When orthorhombic CaCu₆Al₆ intermetallic (space group Immm) is calculated with r2SCAN, the imaginary part of the dielectric constant due to interband transitions at 3 eV is 17 and the imaginary part of the dielectric constant due to interband transitions at 5 eV is 6.4. When monoclinic strontium copper hafnium sulfide Sr₂Cu₂HfS₅ (space group C2/m) is calculated with r²SCAN+SOC, the magnitude of the valence-band spin splitting is 0.00 meV, the spin-splitting coefficient α_VB is 0.00 eV Å, the SOC-induced conduction-band spin splitting is 0.00 meV and the coefficient α of the linear-in-k spin splitting in the conduction band is 0.00 eV Å. When rhombohedral lanthanum lutetium oxide LaLuO₂ (space group R-3m) is calculated with r2SCAN, the ρλ along the worst axis is 123 ×10⁻¹⁶ Ω m². When SrCaGa3 (space group Cmcm) is calculated with r2SCAN, the Drude plasma energy ħΩ_p is 3.16 eV, the √⟨v_F²⟩ is 4.66 ×10⁵ m/s, the ρλ is 23.7 ×10⁻¹⁶ Ω m², the lowest free-carrier plasma energy is 2.11 eV, the largest intraband plasma frequency is 3.97 eV and the ρ_0λ along the best axis is 15.4 ×10⁻¹⁶ Ω m². We ran r2SCAN on the 121Sb Mössbauer effect in tetragonal lanthanum iridium gallium antimonide La₂Ir₄Ga₃Sb (space group P-4m2) and found that its δ(Sb) relative to InSb is 2.24 mm/s, its electric quadrupole interaction parameter eQV_zz for antimony is 2.31 mm/s, its electric field gradient (EFG) V_zz at antimony nuclei is -5.27 ×10²¹ V/m² and its quadrupole asymmetry parameter for antimony is 0.00. When cubic HfTaFe₂ intermetallic (space group Fm-3m) is calculated with r2SCAN, the volume dependence of the magnetic moment, ∂ln m/∂ln V is 2.23 and the incompressibility K is 184 GPa. We ran r2SCAN on tetragonal SrPd₈Ga₄ intermetallic (space group I4/mmm) and found that its density of electronic states at ε_F is 0.32 per eV per atom. When rhombohedral indium tin oxide In₁₅SnO₂₄ (space group R-3) is calculated with r2SCAN, the Drude plasma energy ħΩ_p is 2.34 eV, the √⟨v_F²⟩ is 9.27 ×10⁵ m/s, the ρλ is 82.9 ×10⁻¹⁶ Ω m², the lowest free-carrier plasma energy is 2.33 eV, the largest intraband plasma frequency is 2.35 eV and the ρ_0λ along the best axis is 82.3 ×10⁻¹⁶ Ω m². When rhombohedral CaZnAsI (space group R-3m) is calculated with r²SCAN+rVV10, the theoretical electronic band gap is 1.05 eV. When monoclinic Cu₂ZnSiSe₃S (space group Cm) is calculated with r2SCAN, the electric field gradient (EFG) V_zz at copper nuclei is -1.95 ×10²¹ V/m², the quadrupole asymmetry parameter for copper is 0.61, the Cu quadrupolar coupling constant C_Q (absolute value) is 10.4 MHz, the position of the highest-frequency peak in the copper NQR spectrum is 5.50 MHz, the electric field gradient (EFG) V_zz at zinc nuclei is 2.77 ×10²¹ V/m² and the quadrupole asymmetry parameter for zinc is 0.01. We ran r²SCAN+rVV10 on triclinic CmPSe₄ (space group P-1) and found that its Cm 6d PDOS per atom integrated over occupied states is 1.8, its Cm 5f PDOS per atom integrated over occupied states is 7.1, its centre of the filled Cm 5f band with respect to the valence band maximum is -2.83 eV, its P 3p PDOS per atom integrated over occupied states is 2.9, its Se 4p PDOS per atom integrated over occupied states is 4.4 and its occupied Se 4p band center relative to the valence band maximum is -2.22 eV. We ran r2SCAN on La6Ga2Al (space group Immm) and found that its E_form is -0.39 eV per atom.